Task: estimate the r²SCAN+rVV10 result for the etch step *In + *OH + HCl(g) → *In-Cl + H2O(g) (HCl turning OH into H2O) on hydroxylated bixbyite In2O3(111), with 3.4 bridging OH per nm² (1.78 nm² supercell).
Answer: length of the new In-Cl bond in the product 2.82 Å